Computed values

At the DFT-PBE level, MgZnO2 in Cm (under uniaxial strain of +3% in the [010] direction) shows a directionally averaged hole effective mass (harmonic mean) of 1.019 m_0, a ΔE vs. the undeformed cell of 3.765 meV/atom and a uniaxial tensile stress (negative in compression) of 3.285 GPa.
According to TPSS, Hf3ZrSe8 in P-4m2 (remark: doubtful: the gap is so narrow that the bands may be inverted) has a directionally averaged hole effective mass (harmonic mean) of 0.280 m_0.
At the DFT-PBE level, Li4OS in P-43m shows a directionally averaged hole effective mass (harmonic mean) of 1.756 m_0.
According to DFT-PBE, SrCaHf2O6 in Amm2 has a directionally averaged hole effective mass (harmonic mean) of 0.952 m_0.
According to DFT (LDA), CaSn2CdO4 in Pm (at 3 GPa) (remark: doubtful) has a directionally averaged hole effective mass (harmonic mean) of 2.544 m_0.
According to DFT-PBE, Hf5SiN8 in R-3m (remark: doubtful) has a directionally averaged hole effective mass (harmonic mean) of 0.626 m_0.
According to SCAN, Sr2TiHfO6 in P4/mmm (remark: doubtful) has a directionally averaged hole effective mass (harmonic mean) of 1.341 m_0.
According to DFT (LDA), MgZnSi2O6 in R3 (remark: doubtful) has a directionally averaged hole effective mass (harmonic mean) of 2.207 m_0.
At the PW91 level, a 2D sheet of W2SSe3 shows a directionally averaged hole effective mass (harmonic mean) of 0.434 m_0.
At the DFT-PBEsol level, PbSrTi2O6 in P4mm (-3% uniaxial strain along [110]) (remark: doubtful) shows a directionally averaged hole effective mass (harmonic mean) of 1.450 m_0.
According to DFT-PBEsol, LaBrCl2 in Pm (remark: doubtful) has a directionally averaged hole effective mass (harmonic mean) of 1.070 m_0.
According to DFT-PBE, PbCaZrHfO6 in F-43m (remark: doubtful) has a directionally averaged hole effective mass (harmonic mean) of 1.528 m_0.